{"formula": "amorphous In-Zn oxide (In:Zn = 1:1)", "case": "In atom (bonded to 5 O; 2.95 Å from the defect) at interstitial H (charge -1; as a hydroxyl; nearest metals Zn at 2.5 Å, Zn at 2.5 Å, In at 2.6 Å, In at 2.9 Å and In at 3.1 Å)", "xc": "r2SCAN", "remark": "such values missed their lab check, which had only other elements; a learned potential made the glass; it may ionize in a larger cell; metals trap two of the electrons, and in HSE06 such forms are almost never as stable as charge +1; includes a lasting rearrangement of the glass", "¹¹⁵In quadrupolar coupling constant C_Q [MHz]": 282, "electric field gradient asymmetry parameter": 0.89}
{"formula": "amorphous ternary oxide containing indium and gallium in a mole ratio of 1 to 2", "case": "In atom (bonded to 6 O; 3.57 Å from the defect) at interstitial H (charge -1; as H on metal; nearest metals Ga at 1.6 Å, In at 1.9 Å, Ga at 2.9 Å, Ga at 3.3 Å and In at 3.6 Å)", "xc": "LAK on r2SCAN geometries", "remark": "such values missed their lab check, which had only other elements; a learned potential made the glass; usually not the lowest form at this charge", "¹¹⁵In quadrupolar coupling constant C_Q [MHz]": -177}
{"formula": "low-density a-InGaZnO4 model with ρ = 5.53 g·cm⁻³", "case": "In atom (bonded to 5 O; to 4 O without the defect; 3.46 Å from the defect) at an O vacancy holding one H (charge -1; as H on metal; the missing O was bonded to 3 In and 1 Zn; nearest metals Zn at 2.1 Å, In at 2.3 Å, In at 2.5 Å, In at 2.5 Å and In at 2.8 Å)", "xc": "r2SCAN", "remark": "such values missed their lab check, which had only other elements; a learned potential made the glass; it may ionize in a larger cell; metals trap two of the electrons, and in HSE06 such forms are almost never as stable as charge +1", "¹¹⁵In quadrupolar coupling constant C_Q [MHz]": -179, "electric field gradient asymmetry parameter": 0.50}
{"formula": "amorphous ternary oxide containing indium and gallium in a mole ratio of 3 to 1", "case": "In atom (bonded to 6 O; 3.12 Å from the defect) at interstitial H (charge +1; as a hydroxyl; nearest metals Ga at 2.4 Å, In at 2.6 Å, In at 2.7 Å, In at 2.8 Å and In at 3.1 Å)", "xc": "LAK on r2SCAN geometries", "remark": "such values missed their lab check, which had only other elements; a learned potential made the glass", "¹¹⁵In quadrupolar coupling constant C_Q [MHz]": -211}
{"formula": "amorphous multicomponent oxide with In, Ga and Zn cations in a mole ratio of 10:1:1", "case": "In atom (with a share of the trapped electrons; neighbours O at 2.17, 2.20, 2.25 and 2.27 Å; nearest metal In at 2.98 Å; 1.91 Å from the defect) at an O vacancy holding one H (charge -1; as H on metal; the missing O was bonded to 4 In; nearest metals In at 1.7 Å, In at 1.9 Å, In at 2.6 Å, In at 2.6 Å and In at 4.0 Å)", "xc": "HSE06 on r2SCAN geometries", "remark": "such values missed their lab check, which had only other elements; a learned potential made the glass; it may ionize in a larger cell; metals trap two of the electrons, and in HSE06 such forms are almost never as stable as charge +1", "¹¹⁵In quadrupolar coupling constant C_Q [MHz]": 135, "electric field gradient asymmetry parameter": 0.45}
{"formula": "amorphous multicomponent oxide with In, Ga and Zn cations in a mole ratio of 2:3:1", "case": "In atom (neighbours O at 2.08, 2.11, 2.16, 2.40 and 2.60 Å; H at 1.80 Å; nearest metal Zn at 3.05 Å; 1.8 Å from the defect) at interstitial H (charge -1; as H on metal; nearest metals In at 1.8 Å, Zn at 1.9 Å, Ga at 2.3 Å, In at 2.6 Å and In at 3.5 Å)", "xc": "r2SCAN", "remark": "such values missed their lab check, which had only other elements; a learned potential made the glass; usually not the lowest form at this charge; includes a lasting rearrangement of the glass", "¹¹⁵In quadrupolar coupling constant C_Q [MHz]": -304, "electric field gradient asymmetry parameter": 0.77}
{"formula": "amorphous multicomponent oxide with In, Ga and Zn cations in a mole ratio of 3:2:1", "case": "In atom (bonded to 5 O at 2.06 to 2.17 Å), defect-free, quenched sample 3", "xc": "HSE06 on r2SCAN geometries", "remark": "such values missed their lab check, which had only other elements; a learned potential made the glass", "¹¹⁵In quadrupolar coupling constant C_Q [MHz]": 158}
{"formula": "amorphous ternary oxide containing indium and gallium in a mole ratio of 1 to 1", "case": "In atom (bonded to 5 O at 2.04 to 2.26 Å) (the lower in coupling of 2 such), defect-free, quenched sample 6", "xc": "r2SCAN", "remark": "such values missed their lab check, which had only other elements; a learned potential made the glass", "¹¹⁵In quadrupolar coupling constant C_Q [MHz]": -187, "electric field gradient asymmetry parameter": 0.51}
{"formula": "amorphous In-Zn oxide (In:Zn = 2:1)", "case": "In atom (bonded to 5 O; 2.69 Å from the defect) at interstitial H (charge -1; as a hydroxyl; nearest metals In at 2.4 Å, In at 2.7 Å, In at 2.7 Å, In at 3.3 Å and In at 3.4 Å)", "xc": "r2SCAN", "remark": "such values missed their lab check, which had only other elements; a learned potential made the glass; it may ionize in a larger cell; metals trap two of the electrons, and in HSE06 such forms are almost never as stable as charge +1", "¹¹⁵In quadrupolar coupling constant C_Q [MHz]": 167, "electric field gradient asymmetry parameter": 0.52}
{"formula": "amorphous multicomponent oxide with In, Ga and Zn cations in a mole ratio of 2:1:2", "case": "In atom (bonded to 6 O at 2.07 to 2.28 Å), defect-free, quenched sample 7", "xc": "HSE06 on r2SCAN geometries", "remark": "such values missed their lab check, which had only other elements; a learned potential made the glass", "¹¹⁵In quadrupolar coupling constant C_Q [MHz]": -180}
{"formula": "amorphous In-Ga-Zn oxide (In:Ga:Zn = 3:1:1)", "case": "In atom (bonded to 6 O; to 5 O without the defect; 3.03 Å from the defect) at an O vacancy (charge +2; the missing O was bonded to 3 In; nearest metals In at 2.4 Å, In at 2.5 Å, In at 3.0 Å, Zn at 3.1 Å and In at 3.2 Å)", "xc": "LAK on r2SCAN geometries", "remark": "such values missed their lab check, which had only other elements; a learned potential made the glass", "¹¹⁵In quadrupolar coupling constant C_Q [MHz]": -131}
{"formula": "amorphous multicomponent oxide with In, Ga and Zn cations in a mole ratio of 4:1:1", "case": "In atom (bonded to 4 O and 1 H; to 5 O without the defect; 2.17 Å from the defect) at an O vacancy holding one H (charge +1; as H on metal; the missing O was bonded to 3 In; nearest metals In at 2.1 Å, In at 2.2 Å, In at 2.2 Å, In at 3.0 Å and In at 3.5 Å)", "xc": "LAK on r2SCAN geometries", "remark": "such values missed their lab check, which had only other elements; a learned potential made the glass", "¹¹⁵In quadrupolar coupling constant C_Q [MHz]": -231}
{"formula": "amorphous In2O3", "case": "In atom (bonded to 5 O; 3.46 Å from the defect) at an O vacancy with one H 2.1 Å away (charge -1; as H on metal; the missing O was bonded to 3 In; the metals nearest to the vacant site are In at 1.6 Å, In at 1.8 Å, In at 2.1 Å, In at 3.6 Å and In at 3.8 Å)", "xc": "HSE06 on r2SCAN geometries", "remark": "such values missed their lab check, which had only other elements; a learned potential made the glass; it may ionize in a larger cell; metals trap two of the electrons, and in HSE06 such forms are almost never as stable as charge +1", "¹¹⁵In quadrupolar coupling constant C_Q [MHz]": 129}
{"formula": "amorphous multicomponent oxide with In, Ga and Zn cations in a mole ratio of 2:1:3", "case": "In atom (bonded to 5 O; 3.66 Å from the defect) at interstitial H (charge -1; as H on metal; nearest metals Zn at 1.6 Å, Zn at 1.7 Å, Ga at 2.5 Å, Zn at 2.5 Å and Ga at 3.0 Å)", "xc": "r2SCAN", "remark": "such values missed their lab check, which had only other elements; a learned potential made the glass; usually not the lowest form at this charge", "¹¹⁵In quadrupolar coupling constant C_Q [MHz]": 203, "electric field gradient asymmetry parameter": 0.81}
{"formula": "amorphous ternary oxide containing indium and gallium in a mole ratio of 2 to 1", "case": "In atom (bonded to 6 O; 3.96 Å from the defect) at an O vacancy (charge +2; the missing O was bonded to 1 In and 2 Ga; nearest metals Ga at 2.1 Å, In at 2.2 Å, Ga at 2.6 Å, Ga at 2.8 Å and In at 3.6 Å)", "xc": "LAK on r2SCAN geometries", "remark": "such values missed their lab check, which had only other elements; a learned potential made the glass; includes a lasting rearrangement of the glass", "¹¹⁵In quadrupolar coupling constant C_Q [MHz]": -177}
{"formula": "amorphous multicomponent oxide with In, Ga and Zn cations in a mole ratio of 1:3:6", "case": "In atom (bonded to 5 O; 3.14 Å from the defect) at an O vacancy holding two H (charge +2; as one H on metal and a hydroxyl; the missing O was bonded to 3 In and 1 Zn; nearest metals In at 2.2 Å, In at 2.4 Å, Zn at 2.5 Å, In at 3.1 Å and In at 3.2 Å)", "xc": "LAK on r2SCAN geometries", "remark": "such values missed their lab check, which had only other elements; a learned potential made the glass", "¹¹⁵In quadrupolar coupling constant C_Q [MHz]": -187}